First-principles data

crystal; space group; case; method; remark; result
clean In0.5Ga0.5As(110); -; "etch step *InCl + HCl(g) → *InCl-Cl + H (on 1 As) (HCl splitting its H-Cl bond; once the site has reacted with 1 HCl), 1.46 nm² cell"; r²SCAN+rVV10; "the alloy is an ordered stand-in; the saddle covers only a later part of the step; so low a frequency is only rough"; lower bound on the wavenumber of the unstable (imaginary) mode at the TS 119 cm-1
wurtzite Zn0.67Mg0.33O doped with Li on 8.33% of cation sites and charge-compensated by vacancies on 4.17% of the O sites; -; stress-free, one quasi-random Zn28Mg16Li4O46 cell, uniform polarization reversal through the layered hexagonal structure; r²SCAN+rVV10; -; "average relative displacement of anions and cations on polarization reversal 1.128 angstrom; anion effective charge Z_eff averaged over its displacement -2.01 e"
β-Si3N4(0001) with 6.0 NH2/nm² and 6.0 NH/nm²; -; "band of the bend of NH bonded to Ru and Si (mixed with the bend of CH bonded to two C and Ru; the higher in wavenumber of 2 such; one mode per cell) at the reacting site after the step N-H* + RuCp2 → N-Ru(C5H5)* + CpH, 1.5 nm² cell"; r²SCAN+rVV10; "not checked against measurements; the product may have lower forms"; infrared band strength per cell for out-of-plane polarisation 40 km/mol
rhombohedral TiBaO3; -; Ba-site Ag (Ag(Ba)), with the pure elements as reservoirs; r²SCAN with HSE06 band edges; not checked against measurements; "energy of defect formation with the Fermi level at the gap centre 7.00 eV; equilibrium charge state for a mid-gap Fermi level -1 e"
monoclinic Ga2O3; -; Li–N defect pair (Li(Ga)–N(O)), charge +3, at a 4-fold site of Ga and a 3-fold site of O, C1 symmetry, local vibrational mode: the highest of 3, mainly a stretch of O-N; HSE06 at r²SCAN's lattice; its lab check passed, but had no case like this; harmonic wavenumber ν̃ 1508 cm-1
In replacing Si near the interface of an amorphous SiO2 layer on amorphous InGaZnO4; -; 2.1 Å into the amorphous SiO2 from interface 1, at a site bonded to 4 O; HSE06; "one site in one model; shallow levels aren't counted; includes a wider rearrangement of the stack; its depth differs with its charge"; "stable charge state q at EF = EV (amorphous InGaZnO4) 1 e; charge state of lowest formation energy at the conduction band minimum of amorphous InGaZnO4 -1 e"
amorphous GeSe2; -; reaction Ge-Se + HCl → Ge-Cl + H-Se of one molecule with one Ge-Se bond, at one 2.44 Å bond picked for a low transition state, with the attacked Ge bonded to 2 Se, and the leaving Se to 2 Ge at an angle of 94° to the bond; PBE0-D3(BJ) on r²SCAN+rVV10 geometries; "not checked against measurements; a learned potential made the glass"; encounter complex energy relative to the infinitely separated molecule and glass -0.26 eV
amorphous oxide of Ga and Zn in the atomic ratio 1:1; -; "O atom (bonded to 3 Ga; to 2 Ga and 1 Zn without the defect; 3.12 Å from the defect) at interstitial H (charge -1; as H on metal; nearest metals Ga at 1.5 Å, Zn at 2.8 Å, Zn at 2.9 Å, Ga at 3.1 Å and Ga at 3.2 Å)"; r2SCAN; "not checked against measurements; a learned potential made the glass; usually not the lowest form at this charge; without the cell's charged background, about 0.2 eV higher per unit of positive charge; with the core hole its sign may differ"; "initial-state O 1s binding energy relative to the average for oxygen in the defect-free film -0.67 eV; O 1s binding energy shift in the initial-state approximation, relative to the same atom without the defect -0.53 eV"
CdSe; P63mc; Cu interstitial at the (0001) I2 stacking fault, charge +1; PBEsol on rescaled r²SCAN geometries (VASP); "not checked against measurements; uncertain by about 0.01 eV from the potential step across the fault"; minimum segregation energy over sites in the planar fault, for the side of the polar fault on which the defect has the lower energy, negative if bound to the fault 0.000 eV
[Fe(C4H5NO4)(H2O)3]+ in water; -; "distorted octahedral, sextet, ligand bound by 1 amine N and 2 carboxyl O; ligand, in any protonation state: iminodiacetate"; ωB97M-V/SMD//B3LYP-D4 with no outer waters; -; "orbital energy of the HOMO -10.082 eV; LUMO level (possibly a diffuse orbital) -1.511 eV; ΔG_solv (implicit solvent) -450.2 kJ/mol; total dipole moment (COM origin) 10.63 D"
sapphire (Al2O3); -; Zr–H defect pair (Zr(Al)–H(i)), charge +1, spin 1/2, about C1 symmetry, nucleus: Al with 6 O at 1.83 to 2.04 Å, 3.36 Å from the atom with the most spin; PBEsol on HSE06 geometries; "this charge is never the stable one; the isotropic part lacks core polarization"; "²⁷Al isotropic hyperfine coupling constant 11.4 MHz; ²⁷Al anisotropic hyperfine constant b (A∥ = a + 2b) 1.49 MHz"
amorphous In-Ga-Zn-O (In:Ga:Zn = 2:1:1); -; mean spectrum of 8 random O atoms, defect-free, quenched sample 5, 1 eV broadening, energy scale calibrated to ZnO's measured peak; r²SCAN with half a core hole; "such values missed their lab check; a learned potential made the glass"; "O K-edge XANES onset energy at σ = 0.25 Mb 531.84 eV; O K-edge absorption centroid position in the 528–548 eV window 538.60 eV; X-ray absorption peak energy Ep (O K edge, 1st of 2 peaks) 534.3 eV; energy of the 2nd of 2 maxima in the oxygen K-edge X-ray absorption spectrum 538.2 eV"
amorphous In-Zn oxide (In:Zn = 2:1); -; "Zn atom (bonded to 3 O; 3.98 Å from the defect) at interstitial H (charge -1; as H on metal; nearest metals In at 1.7 Å, Zn at 1.8 Å, In at 2.1 Å, In at 3.3 Å and In at 3.4 Å)"; r2SCAN; "not checked against measurements; a learned potential made the glass; usually not the lowest form at this charge; without the cell's charged background, about 0.2 eV higher per unit of positive charge; with the core hole its sign may differ"; "initial-state Zn 1s binding energy relative to the average for zinc in the defect-free film 0.71 eV; Zn 1s binding energy shift in the initial-state approximation, relative to the same atom without the defect 0.09 eV"
the reactant complex of the gas-phase abstraction Hf(N(CH3)2)4 + OH → Hf(CH3NCH2)(N(CH3)2)3 + H2O; -; doublet; ωB97M-V//ωB97X-D3(BJ); not checked against measurements; enthalpy change from the free reactants at 298 K -240.4 kJ/mol
ceria (CeO2); Fm-3m; Bi on Ce's site; r²SCAN with HSE06 band edges; "such peaks were too low in GaN; this method missed its lab check on levels"; luminescence peak if a centre of charge +1 captures an electron radiatively 1.66 eV
zinc-blende BAs; -; interstitial Ru diffusion, path: the lowest for long-range travel, charge 0; r2SCAN; not checked against measurements; "lowest eigenvalue of the saddle-point elastic dipole tensor relative to the orientation-averaged ground state (positive for lattice expansion) -2.3 eV; middle principal value of the elastic dipole difference between the transition state and the orientational average of the ground state, positive for expansion 5.0 eV; largest eigenvalue of ΔPij = Pij(saddle) − ⟨Pij(ground state)⟩ averaged over orientations (positive for lattice expansion) 13.0 eV"